Calculations on the gas-phase dissociation MnCp(CO)(NCMe)⁻ (rearranged) → Mn(CO)(NCMe) + Cp⁻ (NCMe: acetonitrile) with ωB97M-V//ωB97X-D3(BJ) (remark: not checked against measurements; a ground state's spin is unsure; the ion may have a lower form; spin-contaminated) yield a 0 K dissociation energy of 2.20 eV.

With ωB97M-V//ωB97X-D3(BJ), we obtain for the gas-phase dissociation W(CO)5(NH3)⁻ (in loosely held pieces) → W(CO)4(NH3)⁻ + CO (remark: not checked against measurements) a 0 K dissociation energy of 1.39 eV.

With ωB97M-V//ωB97X-D3(BJ), we obtain for the gas-phase dissociation VH(NHMe)3⁺ → V(NHMe)3 + H⁺ (remark: not checked against measurements; unsure, as CCSD(T) disagrees) a 0 K dissociation energy of 9.29 eV.

Calculations on the gas-phase dissociation ScCl2(NHtBu)⁻ → ScCl2⁻ + NHtBu with ωB97M-V//ωB97X-D3(BJ) (remark: not checked against measurements) yield a 0 K dissociation energy of 3.73 eV.

Calculations on the gas-phase dissociation NbCl4(OiPr)⁻ → NbCl4 + OiPr⁻ with ωB97M-V//ωB97X-D3(BJ) (remark: not checked against measurements) yield a 0 K dissociation energy of 4.50 eV.

With ωB97M-V//ωB97X-D3(BJ), we obtain for the gas-phase dissociation Y(NEtMe)2(OH)⁺ (rearranged) → Y(NEtMe)(OH) + NEtMe⁺ (rearranged) (remark: not checked against measurements) a 0 K dissociation energy of 2.05 eV.

Calculations on the gas-phase dissociation Te(OiPr)2⁻ → Te(OiPr)⁻ + OiPr with ωB97M-V//ωB97X-D3(BJ) (remark: not checked against measurements) yield a 0 K dissociation energy of 1.72 eV.

With ωB97M-V//ωB97X-D3(BJ), we obtain for the gas-phase dissociation SeMe(OSiMe3)⁺ → Se(OSiMe3) + CH3⁺ (remark: not checked against measurements) a 0 K dissociation energy of 4.58 eV.

Calculations on the gas-phase dissociation SnF(hmds)⁻ → Sn(hmds) + F⁻ (hmds: bis(trimethylsilyl)amido) with ωB97M-V//ωB97X-D3(BJ) (remark: not checked against measurements) yield a 0 K dissociation energy of 3.00 eV.

With ωB97M-V//ωB97X-D3(BJ), we obtain for the gas-phase dissociation Zr(NHtBu)(OMe)3⁻ → Zr(NHtBu)(OMe)2 + OCH3⁻ (remark: not checked against measurements; the ion is at best metastable) a 0 K dissociation energy of 2.87 eV.

Calculations on the gas-phase dissociation P(OH)(OiPr)2⁺ → P(OiPr)2⁺ + OH with ωB97M-V//ωB97X-D3(BJ) (remark: not checked against measurements) yield a 0 K dissociation energy of 2.44 eV.

With ωB97M-V//ωB97X-D3(BJ), we obtain for the gas-phase dissociation W(CO)5(SMe2)⁺ → W(CO)5⁺ + Me2S (remark: not checked against measurements; far from the other functionals) a 0 K dissociation energy of 2.32 eV.